DFT results

With PBE0-D3(BJ)/SMD//B3LYP-D4, we obtain for HF2⁻ attack on a SiH3-SnH3 cluster representing SiGeSn with Si–Sn bond rupture in aqueous medium (with 3 extra explicit water molecules and 1 M etchant, via an associative route) (remark: this method missed its lab check; the change with temperature is unreliable) a log10 of the Eyring rate per bond in s⁻¹ (80 °C, 1 mol/L of etchant) of 2.7. With ωB97M-V/C-PCM//B3LYP-D4, we obtain for the oxidation of the Si–H bond in the SiGe cluster model Si(GeH3)(SiH3)2–H by H2O2 in aqueous solution (microsolvated by 3 additional waters, 1 mol/L etchant, concerted oxidation) (remark: this method missed its lab check; the change with temperature is unreliable; B3LYP-D4 and ωB97M-V disagree, so the saddle may be misplaced; probably too high, as this functional overestimates saddles with a long O-O bond) a log10 of the Eyring rate per bond in s⁻¹ (80 °C, 1 mol/L of etchant) of -16.5. With ωB97M-V/C-PCM//B3LYP-D4, we obtain for the aqueous cleavage of the Si-O bond of Si((CH2)3NH2)(OH)2-OSiH3 (a cluster model of a low-k film or a silane's monolayer) by water (associative mechanism, in pure water, 3 extra water molecules treated explicitly) (remark: this method missed its lab check; the change with temperature is unreliable) a log10 of the Eyring rate per bond in s⁻¹ (80 °C, in pure water) of 2.0 and a log10 of the Eyring rate per bond in s⁻¹ (160 °C, in pure water) of 2.4. Calculations on the aqueous oxidation of the Ge-Ge bond of GeF3-GeH3 (a cluster model of germanium) by peracetic acid (3 further explicit waters, etchant at 1 mol/L, multistep oxidation) with PBE0-D3(BJ)/SMD//B3LYP-D4 (remark: this method missed its lab check; the change with temperature is unreliable; B3LYP-D4 and ωB97M-V disagree, so the saddle may be misplaced; ωB97M-V's barriers for Ge and SiGe are far above those from measured etch rates) yield a log10 of the Eyring rate per bond in s⁻¹ (80 °C, 1 mol/L of etchant) of 0.0. With PBE0-D3(BJ)/SMD//B3LYP-D4, we obtain for the breaking of the silicon-silicon bond in Si(SiH3)F2-SiH3 (a molecular model of silicon) by HF under aqueous conditions (with 2 extra explicit water molecules and 1 M etchant, via an associative route) (remark: this method missed its lab check; the change with temperature is unreliable) a log10 of the Eyring rate per bond in s⁻¹ (80 °C, 1 mol/L of etchant) of -2.1. Calculations on HF-mediated Si–O bond scission in the SiO2 model cluster Si(OH)3-OSiH3 in water (with 2 extra explicit water molecules and 1 M etchant, via an associative route) with LC-ωPBE-D3(BJ)/SMD//B3LYP-D4 (remark: this method missed its lab check; the change with temperature is unreliable) yield a log10 of the Eyring rate per bond in s⁻¹ (80 °C, 1 mol/L of etchant) of 1.3. With LC-ωPBE-D3(BJ)/SMD//B3LYP-D4, we obtain for the aqueous cleavage of the Ge-Si bond of GeH-Si at a corner of a ten-atom cage cut from silicon and capped with H, as on a (111) face, with Si elsewhere (a cluster model of SiGe) by OH⁻ (microsolvated by 3 additional H2O, c(etchant) = 1 mol/L, direct path without an adduct) (remark: this method missed its lab check; the change with temperature is unreliable; ωB97M-V's barriers for Ge and SiGe are far above those from measured etch rates) a log10 of the Eyring rate per bond in s⁻¹ (80 °C, 1 mol/L of etchant) of -10.4. Calculations on the aqueous-phase oxidation of GeH2(SiH3)-SiH3 (a cluster representing SiGe) at the Ge-Si bond by the HO2⁻ ion (1 further explicit water, etchant at 1 mol/L, multistep oxidation) with r²SCAN-D4/SMD//B3LYP-D4 (remark: this method missed its lab check; the change with temperature is unreliable; with so few waters the separated reactants lie too high, so the etchant seems too reactive; ωB97M-V's barriers for Ge and SiGe are far above those from measured etch rates) yield a log10 of the Eyring rate per bond in s⁻¹ (80 °C, 1 mol/L of etchant) of 7.5. With LC-ωPBE-D3(BJ)/SMD//B3LYP-D4, we obtain for the aqueous oxidation of the Ge-Si bond of GeH-Si at a corner of a ten-atom cage cut from silicon and capped with H, as on a (111) face, with Si elsewhere (a cluster model of SiGe) by H2O2 (3 further explicit waters, etchant at 1 mol/L, multistep oxidation) (remark: this method missed its lab check; the change with temperature is unreliable; ωB97M-V's barriers for Ge and SiGe are far above those from measured etch rates) a log10 of the Eyring rate per bond in s⁻¹ (80 °C, 1 mol/L of etchant) of -10.5. Calculations on the aqueous cleavage of the Si-O bond of Si(OH)3-OSi(OH)3 (a cluster model of SiO2) by OH⁻ (1 further explicit water, etchant at 1 mol/L, associative path) with LC-ωPBE-D3(BJ)/SMD//B3LYP-D4 (remark: this method missed its lab check; the change with temperature is unreliable; with so few waters the separated reactants lie too high, so the etchant seems too reactive) yield a log10 of the Eyring rate per bond in s⁻¹ (80 °C, 1 mol/L of etchant) of 4.6. Calculations on the splitting of the silicon model compound Si(OH)F2-SiH3 at the Si-Si bond by the HF2⁻ anion in water (with 3 extra explicit water molecules and 1 M etchant, via an associative route) with LC-ωPBE-D3(BJ)/SMD//B3LYP-D4 (remark: this method missed its lab check; the change with temperature is unreliable) yield a log10 of the Eyring rate per bond in s⁻¹ (80 °C, 1 mol/L of etchant) of -0.2. With LC-ωPBE-D3(BJ)/SMD//B3LYP-D4, we obtain for Si-Si oxidation in the SiF3-Si(SiH3)3 silicon cluster model by H2O2(aq) (3 additional explicit water molecules, 1 M etchant, stepwise oxidation) (remark: this method missed its lab check; the change with temperature is unreliable) a log10 of the Eyring rate per bond in s⁻¹ (80 °C, 1 mol/L of etchant) of 0.2. Calculations on the scission of the Si-N bond of Si(OH)3-NH2 (a Si3N4 model cluster) by OH⁻ in aqueous solution (no further explicit waters, etchant at 1 mol/L, associative path) with DLPNO-CCSD(T)/CBS//B3LYP-D4 plus ωB97M-V/SMD solvation (remark: this method missed its lab check; the change with temperature is unreliable; with so few waters the separated reactants lie too high, so the etchant seems too reactive; ωB97M-V's Si-N barriers are far below those from measured etch rates) yield a log10 of the Eyring rate per bond in s⁻¹ (80 °C, 1 mol/L of etchant) of -0.8. Calculations on the breaking of the Si–O bond by aqueous HF in a Si(OSiH3)2(NH2)-OSiH3 cluster representing silicon oxynitride (with 3 extra explicit water molecules and 1 M etchant, via an associative route) with r²SCAN-D4/SMD//B3LYP-D4 (remark: this method missed its lab check; the change with temperature is unreliable; probably overstates the barrier, as another protonated group would leave first) yield a log10 of the Eyring rate per bond in s⁻¹ (80 °C, 1 mol/L of etchant) of 7.7. Calculations on the Ge–Si bond oxidation reaction between GeH2(SiH3)-SiH3 (cluster representation of SiGe) and the aqueous H2O2/HF system (concerted oxidation pathway, 3 extra explicit waters, 1 mol L⁻¹ pre-associated etchant) with LC-ωPBE-D3(BJ)/SMD//B3LYP-D4 (remark: this method missed its lab check; the change with temperature is unreliable; ωB97M-V's barriers for Ge and SiGe are far above those from measured etch rates) yield a log10 of the Eyring rate per bond in s⁻¹ (80 °C, 1 mol/L of preassociated etchant) of -8.4. Calculations on Si–O bond scission by water in the aqueous phase for silicon oxynitride modeled as the Si(NH2)3-OSiH3 cluster (associative mechanism, in pure water, 3 extra water molecules treated explicitly) with LC-ωPBE-D3(BJ)/SMD//B3LYP-D4 (remark: this method missed its lab check; the change with temperature is unreliable; probably overstates the barrier, as another protonated group would leave first) yield a log10 of the Eyring rate per bond in s⁻¹ (80 °C, in pure water) of 0.8 and a log10 of the Eyring rate per bond in s⁻¹ (160 °C, in pure water) of 2.3. With LC-ωPBE-D3(BJ)/SMD//B3LYP-D4, we obtain for the aqueous cleavage of the Si-O bond of Si(CH3)3-OSiH3 (a cluster model of a low-k organosilicate) by water (helped by NH4⁺) (3 further explicit waters, etchant at 1 mol/L, direct path with no adduct) (remark: this method missed its lab check; the change with temperature is unreliable) a log10 of the Eyring rate per bond in s⁻¹ (80 °C, 1 mol/L of etchant) of -6.8. With LC-ωPBE-D3(BJ)/SMD//B3LYP-D4, we obtain for aqueous-phase rupture of the Si–O linkage by HF in SiF3-OAs(OH)2 (a cluster mimicking oxide doped with arsenic) (with 3 extra explicit water molecules and 1 M etchant, via an associative route) (remark: this method missed its lab check; the change with temperature is unreliable) a log10 of the Eyring rate per bond in s⁻¹ (80 °C, 1 mol/L of etchant) of 4.5. Calculations on the aqueous cleavage of the Si-N bond of Si(OH)2-NH in the ring Si(OH)2NH(SiH2NH)2 (a cluster model of silicon nitride) by water (helped by H3PO4) (3 further explicit waters, etchant at 1 mol/L, associative path) with LC-ωPBE-D3(BJ)/SMD//B3LYP-D4 (remark: this method missed its lab check; the change with temperature is unreliable; ωB97M-V's Si-N barriers are far below those from measured etch rates) yield a log10 of the Eyring rate per bond in s⁻¹ (80 °C, 1 mol/L of etchant) of 5.6 and a log10 of the Eyring rate per bond in s⁻¹ (160 °C, 1 mol/L of etchant) of 5.1. Calculations on the Si–N bond-breaking reaction of Si(NHSiH3)2(OH)-NHSiH3 (a cluster representing silicon nitride) with HF and H3PO4 in water (3 additional explicit water molecules, 1 M preassociated etchant, associative pathway) with PBE0-D3(BJ)/SMD//B3LYP-D4 (remark: this method missed its lab check; the change with temperature is unreliable; another path, with a much lower barrier, may be taken instead; ωB97M-V's Si-N barriers are far below those from measured etch rates) yield a log10 of the Eyring rate per bond in s⁻¹ (80 °C, 1 mol/L of preassociated etchant) of 0.7 and a log10 of the Eyring rate per bond in s⁻¹ (160 °C, 1 mol/L of preassociated etchant) of 3.2. With LC-ωPBE-D3(BJ)/SMD//B3LYP-D4, we obtain for Si(OCH2CH3)3-OCH2CH3(aq) hydrolysis via Si–O scission (associative mechanism, in pure water, 3 extra water molecules treated explicitly) (remark: this method missed its lab check; the change with temperature is unreliable) a log10 of the Eyring rate per bond in s⁻¹ (80 °C, in pure water) of -4.1 and a log10 of the Eyring rate per bond in s⁻¹ (160 °C, in pure water) of -2.8. Calculations on the aqueous cleavage of the Si-N bond of Si(NH2)3-NHSiH3 (a cluster model of silicon nitride) by OH⁻ (3 further explicit waters, etchant at 1 mol/L, associative path) with ωB97M-V/C-PCM//B3LYP-D4 (remark: this method missed its lab check; the change with temperature is unreliable; ωB97M-V's Si-N barriers are far below those from measured etch rates) yield a log10 of the Eyring rate per bond in s⁻¹ (80 °C, 1 mol/L of etchant) of -0.4. With DLPNO-CCSD(T)/CBS//B3LYP-D4 plus ωB97M-V/SMD solvation, we obtain for H3O⁺-mediated Ge–O bond hydrolysis in GeH2(SiH3)–OH (SiGe cluster model) in aqueous solution (with 3 extra explicit water molecules and 1 M etchant, via an associative route) (remark: this method missed its lab check; the change with temperature is unreliable) a log10 of the Eyring rate per bond in s⁻¹ (80 °C, 1 mol/L of etchant) of 5.7 and a log10 of the Eyring rate per bond in s⁻¹ (160 °C, 1 mol/L of etchant) of 5.3. With r²SCAN-D4/SMD//B3LYP-D4, we obtain for Ge-O bond breaking by F⁻(aq) in GeO2 modeled as a GeCl(OH)2-OGeH3 cluster (with 3 extra explicit water molecules and 1 M etchant, via an associative route) (remark: this method missed its lab check; the change with temperature is unreliable) a log10 of the Eyring rate per bond in s⁻¹ (80 °C, 1 mol/L of etchant) of 5.5.